Calculated properties

| compound | space group | functional | result |
|---|---|---|---|
| Ca2Au7Zn2 | C2/m, monoclinic | r²SCAN | Zn quadrupolar coupling constant CQ (absolute value) 22.9 MHz; frequency of the uppermost Zn NQR line 6.86 MHz |
| ScNi2Zn2 | C2/m, monoclinic | r²SCAN | Ni quadrupolar coupling constant CQ (absolute value) 6.29 MHz; frequency of the uppermost Ni NQR line 3.21 MHz; zz component of the Zn electric-field-gradient tensor in its principal axis system 3.34 ×10²¹ V/m²; (Vxx − Vyy)/Vzz at the Zn site 0.62; Zn quadrupolar coupling constant CQ (absolute value) 9.87 MHz; frequency of the uppermost Zn NQR line 2.78 MHz |
| ScZr2FeCu2Al3 | Amm2, orthorhombic | r²SCAN | Cu quadrupolar coupling constant CQ (absolute value) 23.5 MHz; frequency of the uppermost Cu NQR line 13.6 MHz |
| C16H12Br2N4O | Fdd2 | r²SCAN+rVV10 | Br quadrupolar coupling constant CQ (absolute value) 573 MHz; frequency of the uppermost Br NQR line 287 MHz |
| LaPd4CuGa2 | R-3m, rhombohedral | r²SCAN | Cu quadrupolar coupling constant CQ (absolute value) 1.74 MHz; frequency of the uppermost Cu NQR line 0.869 MHz; zz component of the Ga electric-field-gradient tensor in its principal axis system 4.95 ×10²¹ V/m²; (Vxx − Vyy)/Vzz at the Ga site 0.00; Ga quadrupolar coupling constant CQ (absolute value) 20.5 MHz; frequency of the uppermost Ga NQR line 10.2 MHz |
| Sr2CoO2Cl2 | I4/mmm | r²SCAN+U | Co quadrupolar coupling constant CQ (absolute value) 86.0 MHz; frequency of the uppermost Co NQR line 18.4 MHz; zz component of the O electric-field-gradient tensor in its principal axis system 5.31 ×10²¹ V/m²; (Vxx − Vyy)/Vzz at the O site 0.10; O quadrupolar coupling constant CQ (absolute value) 3.29 MHz; frequency of the uppermost O NQR line 0.985 MHz |
| ZnInSn2 | P4/mmm | r²SCAN | In quadrupolar coupling constant CQ (absolute value) 13.7 MHz; frequency of the uppermost In NQR line 2.28 MHz; zz component of the Sn electric-field-gradient tensor in its principal axis system -2.13 ×10²¹ V/m²; (Vxx − Vyy)/Vzz at the Sn site 0.00 |
| ScPtAl4Ge2 | R-3m, rhombohedral | r²SCAN | Ge quadrupolar coupling constant CQ (absolute value) 4.51 MHz; frequency of the uppermost Ge NQR line 0.751 MHz |
| ordered Hf0.5Ti0.5B2 | P6/mmm, hexagonal | r²SCAN | Ti quadrupolar coupling constant CQ (absolute value) 9.82 MHz; frequency of the uppermost Ti NQR line 2.10 MHz; zz component of the B electric-field-gradient tensor in its principal axis system 0.19 ×10²¹ V/m²; (Vxx − Vyy)/Vzz at the B site 0.00; B quadrupolar coupling constant CQ (absolute value) 0.185 MHz; frequency of the uppermost B NQR line 0.092 MHz |
| Rb2KMg2Cl7 | I4/mmm, tetragonal | r²SCAN+rVV10 | K quadrupolar coupling constant CQ (absolute value) 0.244 MHz; frequency of the uppermost K NQR line 0.122 MHz; zz component of the Mg electric-field-gradient tensor in its principal axis system -0.28 ×10²¹ V/m²; (Vxx − Vyy)/Vzz at the Mg site 0.00; Mg quadrupolar coupling constant CQ (absolute value) 1.36 MHz; frequency of the uppermost Mg NQR line 0.407 MHz |
| K2MnCl2F2 | I4/mmm, tetragonal | r²SCAN+U | Mn quadrupolar coupling constant CQ (absolute value) 1.49 MHz; frequency of the uppermost Mn NQR line 0.448 MHz; zz component of the Cl electric-field-gradient tensor in its principal axis system 5.13 ×10²¹ V/m²; (Vxx − Vyy)/Vzz at the Cl site 0.00; Cl quadrupolar coupling constant CQ (absolute value) 10.1 MHz; frequency of the uppermost Cl NQR line 5.07 MHz |
| C9H17B10NO | P-1, triclinic | r²SCAN+rVV10 | N quadrupolar coupling constant CQ (absolute value) 3.62 MHz; frequency of the uppermost N NQR line 2.87 MHz |
| CaLuCuSe2S | Cmcm | r²SCAN | Lu quadrupolar coupling constant CQ (absolute value) 164 MHz; frequency of the uppermost Lu NQR line 35.1 MHz; zz component of the Cu electric-field-gradient tensor in its principal axis system 0.30 ×10²¹ V/m²; (Vxx − Vyy)/Vzz at the Cu site 0.50; Cu quadrupolar coupling constant CQ (absolute value) 1.58 MHz; frequency of the uppermost Cu NQR line 0.821 MHz |
| ScInMo2O8 | P-3m1, trigonal | r²SCAN+U | In quadrupolar coupling constant CQ (absolute value) 89.0 MHz; frequency of the uppermost In NQR line 14.8 MHz; zz component of the Mo electric-field-gradient tensor in its principal axis system 1.68 ×10²¹ V/m²; (Vxx − Vyy)/Vzz at the Mo site 0.00; Mo quadrupolar coupling constant CQ (absolute value) 0.892 MHz; frequency of the uppermost Mo NQR line 0.268 MHz |
| CaThSi2O7 | C2 | r²SCAN | Th quadrupolar coupling constant CQ (absolute value) 3735 MHz; frequency of the uppermost Th NQR line 1051 MHz; zz component of the Si electric-field-gradient tensor in its principal axis system 2.05 ×10²¹ V/m²; (Vxx − Vyy)/Vzz at the Si site 0.23 |
| Zr2CuAs3 | P-4m2 | r²SCAN | Cu quadrupolar coupling constant CQ (absolute value) 29.4 MHz; frequency of the uppermost Cu NQR line 14.7 MHz |